{"compound": "triclinic NaBaAgSnTeS3", "space_group": "No. 1", "method": "PBEsol", "remark": "doubtful: the cell and its end members may not have kept one structure", "energy of mixing from NaBaAgSnS4 and NaBaAgSnTe4 in the I-4 structure [meV/atom]": 16.16}